Calculated properties

Calculations on monoclinic ordered Mo₀.₇₅W₀.₂₅SeS [Cm] with r2SCAN+D3(BJ)-ATM (remark: doubtful: it includes the strain energy of another functional's geometry) yield an enthalpy of mixing ΔH_mix from the Imm2 end members Mo₃WS₈ and Mo₃WSe₈ of -0.087 meV per atom.